crystal, space group, case, method, remark, result
HgI, #139, -3% biaxial strain in the (001) plane, PET-OMAD-S+D3(BJ) (machine-learned potential), doubtful: it relaxed to a cell whose proportions differ from the given one's by over 8%, energy relative to the unstrained structure 8.122 meV per atom; average in-plane stress (σ_xx + σ_yy)/2 (tensile > 0) -1.428 GPa
GaSc₃In₂N₆, #6, -, HSE06, -, cell volume per atom 11 Å3/atom